Relaxed structures from a DFT study of interstitial Ge at the 90° Shockley partial in Ge (Fd-3m)

They can include metastable forms and reference structures, such as a clean host or a free molecule. Learned potentials proposed many of the starting structures, and made any amorphous part.

The defect in the dipole's cell (Ge577, charge +1), relaxed in r2SCAN:
577
Lattice="19.6666 -19.7399 -0.006 21.9507 19.7399 -0.0039 0 0 16.0607" pbc="T T T"
Ge 17.176 -13.579 0.026
Ge 24.116 -13.545 0.042
Ge 19.489 -12.748 0.028
Ge 26.384 -12.665 0.045
Ge 12.447 -10.297 0.022
Ge 19.455 -10.285 -0.001
Ge 26.36 -10.223 0.008
Ge 21.766 -9.453 0.001
Ge 7.803 -6.948 0.041
Ge 10.134 -6.047 0.042
Ge 31.032 -3.736 0.019
Ge 39.763 -0.432 0.043
Ge 37.446 0.366 0.002
Ge 36.928 2.812 0.048
Ge 31.985 3.595 0.031
Ge 32.033 6.094 0.014
Ge 34.387 6.935 0.019
Ge 27.369 6.98 -0.005
Ge 27.411 9.461 0.009
Ge 22.754 10.272 -0.004
Ge 29.751 10.288 0.021
Ge 22.73 12.734 0.011
Ge 25.04 13.561 0.029
Ge 20.321 16.838 0.023
Ge 21.95 -16.853 0.067
Ge 17.28 -16.041 0.052
Ge 10.125 -3.524 0.066
Ge 5.297 -2.871 0.088
Ge 33.34 -2.936 0.1
Ge 2.619 0.424 0.133
Ge 9.039 3.034 0.121
Ge 4.552 3.737 0.089
Ge 24.945 16.023 0.054
Ge 4.964 -0.409 0.231
Ge 9.493 0.656 0.541
Ge 33.954 -0.645 0.825
Ge 11.86 0.671 1.503
Ge 16.429 -0.418 1.801
Ge 13.724 -3.634 1.911
Ge 16.122 -2.869 1.921
Ge 36.236 -0.645 1.862
Ge 23.334 -0.41 1.944
Ge 18.782 0.409 1.888
Ge 19.085 2.862 1.928
Ge 12.303 3.053 1.879
Ge 14.614 3.758 1.902
Ge 14.676 6.199 1.945
Ge 18.495 -16.864 2.049
Ge 20.667 -13.563 2.037
Ge 15.942 -12.81 2.022
Ge 22.961 -12.726 2.042
Ge 15.941 -10.319 2.002
Ge 22.923 -10.268 2.01
Ge 29.777 -10.215 1.971
Ge 18.275 -9.485 2
Ge 11.283 -9.428 2.031
Ge 25.215 -9.416 2.011
Ge 32.092 -7.076 1.976
Ge 18.316 -7.012 1.971
Ge 25.241 -6.967 1.989
Ge 11.302 -6.918 2.038
Ge 34.384 -6.301 2.035
Ge 20.646 -6.179 1.977
Ge 13.658 -6.121 1.962
Ge 27.544 -6.143 1.981
Ge 20.755 -3.713 1.953
Ge 27.623 -3.695 1.982
Ge 36.644 -3.042 2.02
Ge 23.085 -2.868 1.969
Ge 29.936 -2.915 2.022
Ge 30.116 -0.453 1.979
Ge 25.67 0.431 1.972
Ge 26.032 2.878 1.981
Ge 35.564 3.524 2.027
Ge 21.416 3.701 1.955
Ge 28.428 3.668 2.01
Ge 35.55 6.049 2.022
Ge 28.521 6.145 2.013
Ge 21.539 6.163 1.974
Ge 30.881 6.94 2.041
Ge 16.976 7 1.953
Ge 23.868 6.992 1.992
Ge 10.12 7.11 1.96
Ge 17.003 9.448 1.974
Ge 30.909 9.441 2.036
Ge 23.912 9.458 2.006
Ge 12.43 10.248 1.969
Ge 19.303 10.266 1.99
Ge 26.24 10.278 2.021
Ge 19.276 12.718 2.006
Ge 26.223 12.75 2.037
Ge 21.569 13.551 2.02
Ge 21.472 16.006 2.037
Ge 20.782 -16.021 2.065
Ge 6.596 -6.148 2.054
Ge 34.379 -3.889 2.077
Ge 6.523 -3.673 2.086
Ge 8.838 -2.77 2.11
Ge 1.524 -0.425 2.133
Ge 40.81 0.416 2.07
Ge 33.085 2.788 2.093
Ge 5.693 2.897 2.107
Ge 7.912 3.831 2.116
Ge 7.851 6.264 2.062
Ge 23.759 16.847 2.064
Ge 6.067 0.444 2.267
Ge 32.394 0.403 2.292
Ge 8.441 -0.326 2.473
Ge 12.919 -0.313 3.589
Ge 15.311 0.424 3.779
Ge 17.27 -3.706 3.936
Ge 12.558 -2.764 3.908
Ge 19.899 -0.424 3.908
Ge 37.226 0.354 3.931
Ge 15.659 2.872 3.904
Ge 17.975 3.695 3.933
Ge 11.255 3.937 3.911
Ge 17.262 -16.055 4.032
Ge 17.167 -13.588 4.027
Ge 19.483 -12.755 4.033
Ge 12.45 -10.297 4.031
Ge 19.453 -10.289 4.009
Ge 26.342 -10.245 4.021
Ge 14.786 -9.461 4.004
Ge 21.766 -9.455 4.011
Ge 28.631 -9.428 3.981
Ge 14.818 -6.975 3.973
Ge 21.797 -6.993 3.987
Ge 28.636 -7.007 3.984
Ge 30.951 -6.3 3.976
Ge 17.169 -6.174 3.972
Ge 24.107 -6.15 3.992
Ge 30.977 -3.895 3.998
Ge 24.208 -3.693 3.977
Ge 19.625 -2.881 3.953
Ge 26.522 -2.862 3.986
Ge 26.752 -0.407 3.991
Ge 39.616 -0.439 4.009
Ge 22.244 0.422 3.956
Ge 29.091 0.362 4.029
Ge 29.561 2.807 4.039
Ge 36.895 2.823 4.008
Ge 22.545 2.876 3.967
Ge 24.902 3.707 3.995
Ge 18.087 6.155 3.962
Ge 25.019 6.173 4.004
Ge 11.259 6.34 3.955
Ge 34.392 6.935 4.035
Ge 13.573 7.044 3.957
Ge 20.4 6.984 3.98
Ge 27.369 6.98 4.026
Ge 20.442 9.442 4
Ge 13.577 9.465 3.979
Ge 27.411 9.462 4.033
Ge 15.882 10.237 4
Ge 22.752 10.274 4.014
Ge 29.748 10.298 4.046
Ge 15.866 12.66 4.035
Ge 22.729 12.735 4.031
Ge 18.138 13.517 4.029
Ge 25.039 13.561 4.046
Ge 20.321 16.844 4.046
Ge 21.946 -16.858 4.081
Ge 24.108 -13.554 4.055
Ge 26.374 -12.681 4.058
Ge 7.802 -6.943 4.061
Ge 10.134 -6.045 4.058
Ge 10.125 -3.522 4.082
Ge 33.214 -3.003 4.06
Ge 5.297 -2.873 4.104
Ge 2.624 0.422 4.149
Ge 9.038 3.033 4.136
Ge 31.991 3.609 4.123
Ge 4.547 3.731 4.103
Ge 32.036 6.102 4.078
Ge 18.075 15.958 4.064
Ge 24.943 16.022 4.07
Ge 4.968 -0.411 4.25
Ge 32.65 -0.64 4.475
Ge 9.49 0.654 4.557
Ge 11.857 0.67 5.521
Ge 30.434 -0.655 5.826
Ge 16.427 -0.417 5.814
Ge 13.726 -3.635 5.925
Ge 16.123 -2.869 5.935
Ge 18.778 0.411 5.898
Ge 19.082 2.865 5.943
Ge 12.3 3.052 5.895
Ge 14.611 3.758 5.918
Ge 18.469 -16.864 6.048
Ge 13.684 -13.582 6.039
Ge 20.656 -13.569 6.047
Ge 16.003 -12.745 6.032
Ge 15.973 -10.273 6.013
Ge 22.913 -10.278 6.024
Ge 29.776 -10.215 5.984
Ge 18.299 -9.457 6.012
Ge 11.287 -9.43 6.044
Ge 25.205 -9.432 6.024
Ge 32.087 -7.071 5.993
Ge 18.33 -6.992 5.984
Ge 25.227 -6.987 6.003
Ge 34.373 -6.259 6.016
Ge 20.658 -6.167 5.989
Ge 27.526 -6.175 5.991
Ge 13.66 -6.121 5.976
Ge 20.763 -3.704 5.965
Ge 27.59 -3.737 5.993
Ge 29.904 -3.031 5.995
Ge 23.092 -2.863 5.98
Ge 36.548 -2.928 6.028
Ge 36.298 -0.462 6.018
Ge 23.36 -0.408 5.972
Ge 25.708 0.419 6.02
Ge 40.744 0.411 6.035
Ge 33.408 2.8 6.048
Ge 26.041 2.87 6.01
Ge 21.414 3.703 5.97
Ge 35.718 3.687 6.031
Ge 28.525 6.136 6.042
Ge 14.673 6.199 5.961
Ge 21.537 6.164 5.99
Ge 16.979 6.984 5.979
Ge 23.865 6.995 6.009
Ge 10.12 7.11 5.975
Ge 17.01 9.424 6.006
Ge 23.91 9.459 6.024
Ge 12.431 10.252 5.989
Ge 19.304 10.258 6.013
Ge 26.238 10.281 6.04
Ge 19.281 12.709 6.033
Ge 21.567 13.559 6.038
Ge 20.764 -16.028 6.072
Ge 22.951 -12.735 6.054
Ge 11.305 -6.92 6.052
Ge 6.596 -6.147 6.075
Ge 34.314 -3.836 6.055
Ge 6.522 -3.672 6.104
Ge 8.838 -2.77 6.127
Ge 1.481 -0.423 6.119
Ge 34.018 0.394 6.121
Ge 5.693 2.897 6.121
Ge 28.436 3.655 6.05
Ge 7.912 3.831 6.131
Ge 7.85 6.263 6.077
Ge 30.878 6.955 6.075
Ge 30.909 9.451 6.061
Ge 26.223 12.753 6.055
Ge 21.477 16.019 6.057
Ge 23.762 16.853 6.079
Ge 6.068 0.445 6.284
Ge 8.441 -0.326 6.492
Ge 12.92 -0.314 7.605
Ge 15.312 0.424 7.795
Ge 12.559 -2.766 7.923
Ge 32.71 -0.486 7.943
Ge 19.89 -0.423 7.918
Ge 29.425 0.279 7.943
Ge 15.656 2.873 7.92
Ge 11.255 3.939 7.927
Ge 17.19 -13.561 8.045
Ge 12.458 -10.287 8.047
Ge 19.461 -10.276 8.025
Ge 26.341 -10.247 8.035
Ge 14.796 -9.453 8.018
Ge 21.771 -9.449 8.027
Ge 28.633 -9.427 7.995
Ge 14.823 -6.97 7.988
Ge 21.801 -6.988 8.002
Ge 28.639 -7.005 7.998
Ge 30.954 -6.278 7.998
Ge 17.174 -6.171 7.986
Ge 24.109 -6.149 8.006
Ge 30.997 -3.87 8.006
Ge 17.273 -3.704 7.951
Ge 24.21 -3.689 7.987
Ge 19.629 -2.881 7.967
Ge 33.221 -2.912 8.023
Ge 26.52 -2.85 7.988
Ge 26.934 -0.411 7.976
Ge 22.229 0.422 7.957
Ge 37.387 0.415 8.021
Ge 29.672 2.767 8.018
Ge 22.541 2.876 7.98
Ge 36.946 2.871 8.043
Ge 17.974 3.691 7.952
Ge 24.896 3.709 8.005
Ge 18.087 6.149 7.987
Ge 25.017 6.174 8.019
Ge 11.259 6.341 7.971
Ge 13.573 7.045 7.974
Ge 20.398 6.981 7.999
Ge 27.368 6.982 8.04
Ge 34.416 6.952 8.043
Ge 20.443 9.439 8.02
Ge 13.577 9.466 7.996
Ge 27.412 9.462 8.049
Ge 15.876 10.256 8.008
Ge 22.75 10.278 8.03
Ge 15.852 12.688 8.023
Ge 22.728 12.741 8.045
Ge 18.126 13.548 8.028
Ge 18.042 16 8.035
Ge 21.934 -16.857 8.09
Ge 17.299 -16.024 8.06
Ge 24.104 -13.556 8.069
Ge 19.5 -12.74 8.052
Ge 26.372 -12.683 8.072
Ge 7.804 -6.944 8.082
Ge 10.136 -6.048 8.074
Ge 10.126 -3.525 8.097
Ge 5.297 -2.866 8.119
Ge 39.709 -0.419 8.072
Ge 2.592 0.42 8.148
Ge 32.106 3.533 8.052
Ge 4.54 3.728 8.114
Ge 32.084 6.049 8.051
Ge 29.751 10.294 8.07
Ge 25.037 13.567 8.062
Ge 24.945 16.03 8.086
Ge 20.309 16.853 8.059
Ge 9.037 3.035 8.152
Ge 4.947 -0.407 8.254
Ge 9.494 0.657 8.571
Ge 11.859 0.672 9.536
Ge 16.427 -0.419 9.83
Ge 34.033 0.396 9.783
Ge 13.726 -3.637 9.941
Ge 18.779 0.407 9.914
Ge 25.713 0.413 9.94
Ge 12.301 3.055 9.911
Ge 14.611 3.762 9.936
Ge 15.975 -10.27 10.031
Ge 22.912 -10.279 10.041
Ge 29.775 -10.213 9.999
Ge 18.302 -9.455 10.029
Ge 25.202 -9.44 10.04
Ge 32.086 -7.068 10.007
Ge 18.331 -6.99 10
Ge 25.215 -6.998 10.018
Ge 34.372 -6.252 10.021
Ge 20.659 -6.167 10.005
Ge 27.511 -6.196 10.005
Ge 13.661 -6.123 9.992
Ge 27.547 -3.766 9.995
Ge 34.328 -3.824 9.994
Ge 20.766 -3.704 9.98
Ge 29.851 -3.079 10.002
Ge 16.123 -2.87 9.95
Ge 23.096 -2.866 9.992
Ge 36.564 -2.918 10.037
Ge 36.31 -0.456 10.022
Ge 23.362 -0.411 9.952
Ge 19.08 2.859 9.959
Ge 26.058 2.862 10
Ge 28.469 3.626 10.008
Ge 21.41 3.699 9.982
Ge 28.541 6.113 10.032
Ge 14.672 6.205 9.98
Ge 21.537 6.16 10.004
Ge 16.975 7 9.994
Ge 23.862 6.996 10.02
Ge 10.119 7.111 9.991
Ge 17.001 9.447 10.02
Ge 23.911 9.461 10.036
Ge 12.432 10.254 10.006
Ge 19.299 10.272 10.022
Ge 19.273 12.726 10.034
Ge 18.49 -16.85 10.076
Ge 20.78 -16.02 10.095
Ge 13.685 -13.574 10.055
Ge 20.664 -13.563 10.067
Ge 16.008 -12.741 10.052
Ge 22.956 -12.735 10.072
Ge 11.289 -9.435 10.06
Ge 11.305 -6.923 10.069
Ge 6.595 -6.139 10.087
Ge 6.523 -3.665 10.117
Ge 8.84 -2.768 10.141
Ge 30.293 -0.694 10.083
Ge 40.797 0.428 10.091
Ge 33.423 2.781 10.052
Ge 5.687 2.898 10.135
Ge 35.727 3.699 10.052
Ge 7.908 3.832 10.146
Ge 7.848 6.264 10.092
Ge 30.91 6.892 10.065
Ge 30.923 9.413 10.069
Ge 26.236 10.286 10.05
Ge 26.223 12.757 10.067
Ge 21.565 13.562 10.052
Ge 21.471 16.02 10.066
Ge 23.759 16.854 10.095
Ge 1.513 -0.419 10.159
Ge 6.062 0.445 10.29
Ge 8.438 -0.324 10.501
Ge 32.509 -0.698 11.246
Ge 12.921 -0.314 11.62
Ge 15.312 0.422 11.81
Ge 12.559 -2.766 11.938
Ge 19.901 -0.427 11.928
Ge 15.658 2.87 11.934
Ge 11.255 3.943 11.942
Ge 19.462 -10.276 12.043
Ge 14.79 -9.462 12.036
Ge 21.772 -9.451 12.045
Ge 28.629 -9.436 12.014
Ge 14.819 -6.975 12.005
Ge 21.797 -6.991 12.02
Ge 28.624 -7.017 12.016
Ge 30.944 -6.318 12.027
Ge 17.171 -6.174 12.002
Ge 24.105 -6.156 12.024
Ge 30.925 -3.915 12.014
Ge 17.272 -3.706 11.966
Ge 24.199 -3.699 12.011
Ge 33.156 -3.014 11.975
Ge 19.629 -2.883 11.982
Ge 26.512 -2.882 12.012
Ge 26.721 -0.426 11.984
Ge 29.06 0.32 11.957
Ge 22.247 0.419 11.959
Ge 37.363 0.442 12.021
Ge 29.592 2.751 12.033
Ge 22.544 2.873 11.986
Ge 17.974 3.692 11.965
Ge 24.899 3.705 11.996
Ge 18.086 6.153 11.997
Ge 25.02 6.171 12.021
Ge 11.26 6.347 11.988
Ge 20.399 6.981 12.008
Ge 27.371 6.977 12.029
Ge 13.573 7.055 11.993
Ge 20.444 9.438 12.024
Ge 13.576 9.48 12.018
Ge 15.871 10.281 12.029
Ge 22.751 10.276 12.042
Ge 15.845 12.721 12.046
Ge 18.129 13.549 12.041
Ge 18.053 16 12.043
Ge 21.941 -16.855 12.114
Ge 17.308 -16.018 12.085
Ge 17.192 -13.557 12.066
Ge 24.106 -13.555 12.088
Ge 19.502 -12.738 12.071
Ge 26.373 -12.684 12.09
Ge 12.451 -10.3 12.065
Ge 26.338 -10.25 12.053
Ge 7.804 -6.945 12.085
Ge 10.135 -6.047 12.087
Ge 10.126 -3.524 12.112
Ge 5.298 -2.867 12.134
Ge 39.696 -0.417 12.091
Ge 36.95 2.89 12.06
Ge 32.089 3.429 12.082
Ge 4.545 3.731 12.135
Ge 32.079 5.994 12.078
Ge 34.406 6.931 12.063
Ge 27.413 9.459 12.05
Ge 29.751 10.292 12.064
Ge 22.73 12.738 12.056
Ge 25.039 13.565 12.075
Ge 24.946 16.027 12.099
Ge 20.316 16.856 12.073
Ge 2.628 0.427 12.173
Ge 9.037 3.038 12.166
Ge 4.97 -0.405 12.275
Ge 9.488 0.658 12.585
Ge 32.282 -0.255 13.535
Ge 11.857 0.671 13.549
Ge 16.431 -0.42 13.843
Ge 18.786 0.407 13.925
Ge 12.301 3.053 13.924
Ge 14.612 3.758 13.948
Ge 15.969 -10.277 14.049
Ge 29.782 -10.201 14.02
Ge 18.297 -9.461 14.047
Ge 18.326 -6.995 14.018
Ge 25.22 -6.99 14.039
Ge 32.092 -7.041 14.044
Ge 20.654 -6.17 14.023
Ge 27.523 -6.189 14.029
Ge 34.359 -6.176 14.033
Ge 13.659 -6.125 14.008
Ge 27.571 -3.756 14.031
Ge 20.759 -3.708 13.999
Ge 13.726 -3.637 13.956
Ge 29.888 -3.047 14.035
Ge 16.124 -2.871 13.966
Ge 23.087 -2.868 14.013
Ge 36.584 -2.915 14.043
Ge 29.971 -0.606 14.028
Ge 36.366 -0.451 14.036
Ge 23.328 -0.41 13.987
Ge 25.659 0.432 14
Ge 19.086 2.86 13.971
Ge 26.024 2.877 14.013
Ge 21.417 3.7 13.994
Ge 28.415 3.663 14.012
Ge 28.52 6.14 14.04
Ge 14.674 6.199 13.99
Ge 21.54 6.162 14.016
Ge 16.975 6.998 14.005
Ge 23.868 6.991 14.03
Ge 10.124 7.121 14.009
Ge 17.003 9.445 14.027
Ge 23.913 9.457 14.047
Ge 12.436 10.274 14.033
Ge 19.305 10.259 14.029
Ge 19.282 12.707 14.036
Ge 18.483 -16.857 14.103
Ge 20.775 -16.021 14.117
Ge 13.676 -13.583 14.08
Ge 20.663 -13.564 14.087
Ge 16.002 -12.749 14.072
Ge 22.956 -12.732 14.091
Ge 22.914 -10.276 14.059
Ge 11.285 -9.435 14.074
Ge 25.206 -9.433 14.059
Ge 11.303 -6.923 14.084
Ge 6.597 -6.147 14.098
Ge 6.523 -3.671 14.131
Ge 34.315 -3.717 14.05
Ge 40.815 0.427 14.094
Ge 35.743 3.683 14.088
Ge 7.854 6.27 14.11
Ge 30.884 6.926 14.052
Ge 30.912 9.432 14.066
Ge 26.24 10.278 14.06
Ge 26.224 12.751 14.08
Ge 21.569 13.556 14.063
Ge 21.478 16.014 14.078
Ge 23.764 16.852 14.108
Ge 8.838 -2.769 14.156
Ge 1.528 -0.419 14.164
Ge 33.401 2.821 14.185
Ge 5.695 2.901 14.153
Ge 7.915 3.837 14.163
Ge 6.07 0.448 14.314
Ge 8.443 -0.325 14.52
Ge 34.18 0.474 14.729
Ge 12.922 -0.313 15.633
Ge 15.316 0.423 15.824
Ge 15.66 2.871 15.948
Ge 28.655 -9.392 16.032
Ge 14.817 -6.977 16.022
Ge 21.795 -6.992 16.036
Ge 28.675 -6.958 16.039
Ge 17.167 -6.176 16.019
Ge 24.104 -6.151 16.041
Ge 30.993 -6.185 16.048
Ge 17.268 -3.708 15.983
Ge 24.202 -3.693 16.027
Ge 19.624 -2.884 16
Ge 26.518 -2.866 16.035
Ge 12.558 -2.765 15.953
Ge 19.888 -0.426 15.951
Ge 26.741 -0.408 16.014
Ge 22.226 0.423 15.991
Ge 29.075 0.4 16.04
Ge 29.551 2.834 16.032
Ge 22.54 2.877 16.008
Ge 17.978 3.692 15.978
Ge 24.895 3.71 16.028
Ge 11.256 3.94 15.957
Ge 18.089 6.152 16.008
Ge 25.018 6.175 16.042
Ge 11.262 6.342 16.002
Ge 13.577 7.043 16.003
Ge 20.402 6.982 16.024
Ge 20.444 9.442 16.042
Ge 13.581 9.463 16.026
Ge 15.869 10.283 16.027
Ge 15.842 12.726 16.046
Ge 18.14 13.515 16.04
Ge 18.065 15.949 16.044
Ge 14.784 -9.464 16.053
